amorphous SiO2 with 4.1 OH per nm², reaction O-H* + InCp → O-In* + CpH (InCp = (cyclopentadienyl)indium), 1.45 nm² cell, gas at 10 Pa by transition-state theory on r2SCAN+rVV10 (remark: this method missed its lab check on sticking probabilities; one patch of a glass that a learned potential made; the slab has a lower form) → log10 of the reverse rate constant in s⁻¹ (250 °C) 7.8, log10 of the reaction probability per collision (250 °C) -2.8
HNEt2 adsorbed on Si(100)-(2×1), with one H on each dimer atom, coverage 0.85 × 10¹⁴ cm⁻², molecular state by ωB97M-V//r2SCAN+rVV10 (remark: not checked against measurements) → adsorption energy (negative if bound) -0.43 eV
amorphous In-Ga-Zn-O (In:Ga:Zn = 4:1:1), Zn atom (bonded to 4 O and 1 H; to 4 O without the defect; 2.24 Å from the defect) at interstitial H (charge -1; as H on metal; nearest metals In at 1.8 Å, In at 2.1 Å, Zn at 2.2 Å, Zn at 2.8 Å and Ga at 3.0 Å) by HSE06 on r2SCAN geometries (remark: such values missed their lab check; a learned potential made the glass; the structure isn't a minimum in HSE06; usually not the lowest form at this charge; the sign means little, as η is near 1) → quadrupole coupling C_Q of ⁶⁷Zn -26.5 MHz
amorphous indium gallium oxide with an atomic In:Ga ratio of 1:5, In atom (neighbours O at 2.07, 2.12, 2.13, 2.14, 2.26 and 2.64 Å; nearest metal Ga at 3.03 Å; 2.43 Å from the defect) at interstitial H (charge +1; as a hydroxyl; nearest metals In at 2.4 Å, Ga at 2.5 Å, In at 2.6 Å, Ga at 3.0 Å and Ga at 3.4 Å) by r2SCAN (remark: such values missed their lab check, which had only other elements; a learned potential made the glass) → quadrupole coupling C_Q of ¹¹⁵In 357 MHz, field-gradient asymmetry η 0.24
S in place of one Rh atom in the top plane of the stepped Rh(211) surface by r2SCAN+rVV10 on rescaled rev-vdW-DF2 geometries (remark: the same calculation in rev-vdW-DF2 missed its lab check on pure metals; the slab may have a lower magnetic state; reference state: run without spin, though it may be magnetic) → segregation energy (from the like site 4.5 Å deep, negative if this site is favored) -3.24 eV
AlClI2(a) → AlI2(a) + Cl(a) on RhAl(110)-Al/Rh by harmonic transition-state theory on RPBE//rev-vdW-DF2 (remark: a pose with a barely broken bond is lower; the saddle has no imaginary mode on a rigid slab) → log10 of the forward rate constant in s⁻¹ (200 °C) 11.1, log10 of the forward rate constant in s⁻¹ (300 °C) 11.3, log10 of the forward rate constant in s⁻¹ (400 °C) 11.4, log10 of the backward rate constant in s⁻¹ (300 °C, per site at unit coverages) 11.3
thermal ALD of NiSi2 on Si-terminated NiSi2(111) from NiCp(NO), then SiH3N(CH3)2, doses: 10 Pa for 2 s then 100 Pa for 10 s, with 5 s purges by a mean-field microkinetic model on optB88-vdW//rev-vdW-DF2 (worse than guessing on published processes) (remark: this model missed its lab check; growth from the precursor alone may be false; the model has no sink for the precursor's carbon, so any that stays limits growth; saturation is unsure, as dense layers rebuild the surface; no growth of NiSi2, with solid SiO2 favoured; that may be false, as this functional puts deposition too far uphill; not yet steady) → net Ni growth per cycle (200 °C) 0.00 atoms/nm², net Si growth per cycle (200 °C) 0.00 atoms/nm²
the transition state of the gas-phase reaction Ru(cyclo[CHCHCHCHN])(EtCp) + C6H5OH → Ru(OC6H5)(EtCp) + cyclo[CHCHCHCHNH], singlet path; second reactant: a molecular model of a phenolic hydroxyl; surface modeled: an oxidised carbon mask, or a resist by ωB97X-D3(BJ) → H-N distance (forming bond) 1.21 Å, H-N Mayer bond order (forming bond) 0.59
amorphous In-Ga-Zn-O (In:Ga:Zn = 2:1:1), O atom (bonded to 3 In and 1 Ga; 2.66 Å from the defect) at interstitial H (charge +1; as a hydroxyl; nearest metals Zn at 2.4 Å, Ga at 2.5 Å, In at 2.6 Å, In at 2.7 Å and In at 2.7 Å) by HSE06 on r2SCAN geometries (remark: such values missed their lab check; a learned potential made the glass) → quadrupole coupling C_Q of ¹⁷O 2.53 MHz
Mo thermal ALD process Mo(C6H6)(CO)3/O2/H2 on Mo(110), doses: 10 Pa for 2 s then 100 Pa for 10 s then 100 Pa for 10 s, with 5 s purges by a mean-field microkinetic model on RPBE//rev-vdW-DF2 (worse than guessing on published processes) (remark: this model missed its lab check; the model has no sink for the precursor's carbon, so any that stays limits growth; saturation is unsure, as dense layers rebuild the surface; no growth of Mo, with solid Mo4O11 favoured; that may be false, as this functional puts deposition too far uphill; the lack of growth may be false, as a ligand can't leave in the model) → net Mo growth per cycle (100 °C) 0.00 atoms/nm²
aqueous speciation reaction [Sn(HO2)(OH)3(H2O)2] + H2O2 = [Sn(HO2)2(OH)2(H2O)2] + H2O, ligand, in any protonation state: peroxide by PBE0-D3(BJ)/SMD//B3LYP-D4 with 12 explicit outer waters (remark: not checked against measurements, and ωB97M-V/SMD's mean absolute error on binding constants is 1.8 log units) → log10 of the equilibrium constant at 25 °C -1.2
fragmentation pathway [SeO2F2]⁺ → SeO2F + [F]⁺ (gas phase) by ωB97M-V//ωB97X-D3(BJ) (remark: not checked against measurements) → dissociation energy at 0 K 8.15 eV
atomic I adsorbed on Si/Ti-terminated C54-TiSi2(131) (axes a < b < c) by r2SCAN+rVV10//rev-vdW-DF2 (remark: the same calculation in rev-vdW-DF2 missed its lab check on binding energies) → harmonic free energy of adsorption at 10 Pa (200 °C) -2.25 eV, harmonic free energy of adsorption at 10 Pa (300 °C) -2.05 eV, harmonic free energy of adsorption at 10 Pa (400 °C) -1.84 eV
SiO2-covered Si(111) (model #2), Si atom (bonded to 1 O at 1.66 Å and 3 Si at 2.35 to 2.38 Å; 0.9 Å into the Si from the interface) in a stack by HSE06 ΔSCF (remark: atoms' shifts narrowly missed their lab check; one small model of the interface; the frozen core made Si's shifts 12% too large in test molecules) → core-level Si 2p binding-energy shift (relative to the mean line inside the Si) 0.94 eV
an isolated pair of neutral Zr and In atoms, lowest electronic state found, relative to the separate atoms by scalar-relativistic r2SCAN (remark: not checked against measurements; r2SCAN's free Zr atom has a configuration that isn't the lowest in CCSD(T)) → interaction energy (1.1 Å apart) 147.7 eV, interaction energy (1.2 Å apart) 99.16 eV, interaction energy (1.3 Å apart) 67.24 eV, interaction energy (1.4 Å apart) 45.87 eV, interaction energy (1.5 Å apart) 31.33 eV, interaction energy (1.6 Å apart) 21.25 eV
gaseous IrO2, name: iridium dioxide by ωB97X-D3(BJ) → Hirshfeld charge on the Ir atom 0.52 e, Hirshfeld charge on each O atom -0.26 e, Hirshfeld spin population on the Ir atom 0.93, Hirshfeld spin population on each O atom 0.03
peroxy linkage formed by self-trapped holes (charge state +2) in an amorphous oxide of Ga and Zn in the atomic ratio 1:1, on atoms within a few Å of an O site at the top of the valence band, originally bonded to Zn at 1.86 Å, Ga at 1.97 Å, Zn at 2.01 Å, Zn at 2.01 Å, Fermi level at the conduction band minimum, against the perfect film by r2SCAN (remark: a learned potential made the glass; not checked against measurements, and a related check on crystals missed; one site in one model; the holes would rather be in the valence band) → formation energy (charge +2) 3.10 eV
InGaZnO4 in the amorphous state, Zn atom (bonded to 4 O; 2.26 Å from the defect) at interstitial H (charge -1; as a hydroxyl; nearest metals Zn at 2.2 Å, Zn at 2.3 Å, Ga at 2.4 Å, In at 2.7 Å and In at 3.0 Å) by HSE06 on r2SCAN geometries (remark: such values missed their lab check; a learned potential made the glass; it may ionize in a larger cell; metals trap two of the electrons, and in HSE06 such forms are almost never as stable as charge +1; includes a lasting rearrangement of the glass) → quadrupole coupling C_Q of ⁶⁷Zn 21.0 MHz
polar orthorhombic (Pca21) ZrO2 with Ba on 3.12% of the cation sites and compensating vacancies on 1.56% of the O sites, zero stress, single Zr31BaO63 SQS, homogeneous polarization switching via Pbcm, O ions crossing the cation planes by r2SCAN (remark: not checked against measurements) → switching barrier 136.7 meV per formula unit, energy of the reversed state relative to the start, with the dopants left in place -0.1 meV per formula unit, spontaneous polarization (half the charge switched along c) 64.8 μC/cm²
Cu (Fm-3m), Ru-H pair (Ru on Cu's site and interstitial H), 108-site supercell by PBEsol on rescaled r2SCAN geometries (remark: not checked against measurements; only an order of magnitude, with no vibrational entropy) → log10 of the equilibrium pairing constant (the pairs' concentration over the product of the lone atoms', all per host atom, in dilute solution at 100 °C) 4.7, log10 of the equilibrium pairing constant (the pairs' concentration over the product of the lone atoms', all per host atom, in dilute solution at 400 °C) 3.0
gaseous MoO2(NMe2), name: (dimethylamido)dioxomolybdenum by ωB97X-D3(BJ) → Hirshfeld charge on the Mo atom 0.81 e, Hirshfeld charge on each O atom -0.40 e, Hirshfeld charge on the dimethylamido ligand -0.01 e, Hirshfeld spin population on the Mo atom 0.96, Hirshfeld spin population on each O atom 0.02, Hirshfeld spin population on the dimethylamido ligand 0.00
the fcc Rh(111) / 4 atomic planes of bcc Ta(110) / fcc Rh(111) junction, listed from the bottom up, matched at 11:9:11 surface cells, strained by up to 0.4%, each crystal's close-packed rows turned from the last one's by 5° then 5°, the two leads aligned by LAK + Landauer transport (remark: the same calculation in r2SCAN missed its lab check on sharp joins of pure metals; an idealized interface) → specific resistance 1.57 fΩ m², mean electron reflection probability 77.8 %, Landauer conductance per area 0.4942 ×10¹⁵ S/m²
the gas-phase protolysis NbF5 + HI → NbF4I + HF by transition-state theory with Eckart tunneling on CCSD(T)//ωB97X-D3(BJ) (remark: the same calculation in ωB97M-V missed its lab check on rates; its basis overbinds saddles with such heavy atoms, so the barrier is probably too low) → log10 of the rate constant in cm³ molecule⁻¹ s⁻¹ (100 °C, high-pressure limit) -19.0, log10 of the rate constant in cm³ molecule⁻¹ s⁻¹ (200 °C, high-pressure limit) -17.7, log10 of the rate constant in cm³ molecule⁻¹ s⁻¹ (300 °C, high-pressure limit) -16.8, log10 of the rate constant in cm³ molecule⁻¹ s⁻¹ (400 °C, high-pressure limit) -16.2
first transition state in the aqueous cleavage of the Si-N bond of Si(NH2)3-NHSiH3 (a cluster model of silicon nitride) by water (helped by F⁻), 3 further explicit waters, etchant at 1 mol/L, associative path; at this point: Si-O forms and 2 H transfers by ωB97M-V/SMD//B3LYP-D4 → Si-N Wiberg bond order (bond to the leaving group) 0.73, intrinsic atomic orbital charge on the central Si 1.70 e, intrinsic atomic orbital charge on the leaving N -1.18 e, Si-O Wiberg bond order (forming bond) 0.44
ZrO2:(La,Nb) in the polar Pca2₁ phase, on 3.12% and 3.12% of cation sites respectively, unstressed, disorder represented by a single Zr30LaNbO64 quasirandom cell by HSE06 (remark: not checked against measurements) → mean optical permittivity 4.71
M-phase (P21/c) HfO2 (-111) film with 5 layers of metal ions and vacuum on both sides, surface oxygen replaced by fluorine (2 F per O), 4 O exchanged per side per 44 Å² by r2SCAN+rVV10 (remark: not checked against measurements) → mean bond length of F bound to 1 cation (at the surface) 1.88 Å, mean Bader charge of F bound to 1 cation (at the surface) -0.65 e, mean bond length of F bound to 2 cations (at the surface) 2.14 Å, mean Bader charge of F bound to 2 cations (at the surface) -0.72 e, mean bond length of F bound to 3 cations (at the surface) 2.22 Å, mean Bader charge of F bound to 3 cations (at the surface) -0.78 e
gas-phase reaction SnMe2Cl2 → SnMe2Cl + Cl by a collision-limit estimate on ωB97M-V//PBE0-D3(BJ) (remark: not checked against measurements) → log10 of an upper bound on the high-pressure rate constant in s⁻¹ (200 °C) -26.5, log10 of an upper bound on the high-pressure rate constant in s⁻¹ (300 °C) -18.9, log10 of an upper bound on the high-pressure rate constant in s⁻¹ (400 °C) -13.5
the reaction IrF2* + H* → IrF* + HF* on Si-terminated IrSi(011) (axes b < a < c) by harmonic transition-state theory on RPBE//rev-vdW-DF2 (remark: an earlier saddle may be higher) → log10 of the forward rate constant in s⁻¹ (200 °C, per site at unit coverages) 10.8, log10 of the forward rate constant in s⁻¹ (300 °C, per site at unit coverages) 11.1, log10 of the forward rate constant in s⁻¹ (400 °C, per site at unit coverages) 11.3, log10 of the backward rate constant in s⁻¹ (300 °C, per site at unit coverages) 8.1
MFM capacitor at 0 V (ferroelectric: tetragonal P4mm PbZr0.5Ti0.5O3 (001), both electrodes: Pt (001)), 17 cation planes thick, ending in PbO, ordered alloy, fcc Pt strained to fit the film, abrupt single-domain model by r2SCAN+rVV10 (remark: the same calculation in HSE06 missed its lab check) → electron barrier (interface that the polarization points away from) 1.94 eV, electron barrier (interface that the polarization points toward) 1.47 eV, hole barrier (interface that the polarization points away from) 0.87 eV, hole barrier (interface that the polarization points toward) 1.33 eV
solid Ru(C14H15)(C5Me5) (C14H15 has SMILES Cc1c2c(c(C)[c-]3cccc13)CCC2), molecular solid, space group: P-1, formula units per primitive cell: 2 by rev-vdW-DF2 → density 1.468 g/cm³
gas-phase ligand-exchange reaction BCl3 + Si2H6 → BHCl2 + SiH3SiH2Cl by ωB97M-V//ωB97X-D3(BJ) (remark: not checked against measurements) → activation enthalpy at 298 K (from separated reactants, singlet path) 92.7 kJ/mol
gas-phase reaction SeHI → Se + HI by PBE0-D3(BJ) (remark: not checked against measurements; the products need a change of spin) → activation enthalpy at 298 K (one step) 218.8 kJ/mol, activation entropy at 298 K and 1 bar (one step) 5 J/(mol K)